Simulation summary

Calculations on the substitutional-interstitial Mn-C pair (Mn on the Mo site) in molybdenum (Mo) (Im-3m, cubic) (108-atom host supercell) with r2SCAN yield a Mn–C separation in the most stable configuration found of 1.85 Å. Calculations on the gas-phase ligand exchange MnCp2 + Al(CH3)3 → Mn(CH3)Cp + Al(CH3)2Cp with ωB97X-D3(BJ) yield a d(Mn–C) of the new bond in the first product of 2.06 Å, a Mayer bond order (MBO) of the newly formed Mn–C bond in the first product of 1.02, a charge on Mn in the first product from Hirshfeld population analysis of 0.41 e, an interatomic distance R(Al-C) of the newly created bond in the second product of 2.26 Å, a Mayer bond order (MBO) of the newly formed Al–C bond in the second product of 1.88 and a Hirshfeld charge at the Al center of the second product of 0.50 e. With r2SCAN, we obtain for the Mn-C pair (Mn on Co's site and interstitial C) in Co (Fm-3m) (108-site supercell) a Mn–C separation in the most stable configuration found of 1.95 Å. Calculations on the product complex of the gas-phase protolysis MnCp2 + CH3C(O)OH → Mn(CH3C(O)O)Cp + CpH (sextet) with ωB97X-D3(BJ) yield a manganese–carbon distance for the bond that the reaction cleaves of 2.68 Å, a bond order (Mayer) of the Mn–C bond broken on going from reactants to products of 0.28, a hydrogen–oxygen distance for the bond that the reaction cleaves of 2.58 Å, a bond order (Mayer) of the H–O bond broken on going from reactants to products of 0.00, a separation of the manganese and oxygen atoms between which the reaction forms a bond of 2.15 Å and a Mn-O MBO (bond formed on reaction) of 0.88.